Computed values

crystal & case & theory & remark & isotropic part of the ¹H hyperfine tensor [MHz] & weakest principal hyperfine coupling to the hydrogen-1 nucleus [MHz] & intermediate-magnitude principal value of the ¹H hyperfine tensor [MHz] & largest-magnitude eigenvalue of the ¹H hyperfine matrix [MHz] \\
\hline
amorphous In-Ga-Zn-O (In:Ga:Zn = 1:3:6) & H atom (neighbours Zn at 1.73 Å (which has 3 O), Ga at 1.85 Å (3 O); nearest O at 2.55 and 2.77 Å) at an O vacancy holding one H (charge 0; as H on metal; the missing O was bonded to 1 Ga and 3 Zn; nearest metals Ga at 1.8 Å, Zn at 1.9 Å, Zn at 2.4 Å, Zn at 2.7 Å and Ga at 2.9 Å) & DFT-r2SCAN & not checked against measurements; a learned potential made the glass; it may ionize in a larger cell; this form is never the stable one in HSE06 & 87.3 & 81.6 & 82.5 & 97.7 \\